1. AlN(0001), with NH2 on three in four of the top Al atoms and NH3 on the rest, reaction N-H* + Hf(NEtMe)4 → N-Hf(NEtMe)3* + HNEtMe (Hf(NEtMe)4 = tetrakis(ethylmethylamido)hafnium), 1.00 nm² cell, gas at 10 Pa: transition-state theory on r2SCAN+rVV10 (remark: this method missed its lab check on sticking probabilities; crowded by its periodic images; the polar slab has an unscreened field) activation energy for reaction out of the adsorbed state from the Arrhenius equation at 250 °C 0.91 eV, log10 of the first-order pre-exponential factor for reaction of the adsorbed species in s⁻¹ at 250 °C 11.2, log k (base 10, k in s⁻¹) for the surface reaction from the adsorbed state at 250 °C 2.4, log10(k_rev/s⁻¹) at 250 °C 13.0, lg of the reactive collision probability at the surface at 250 °C -8.9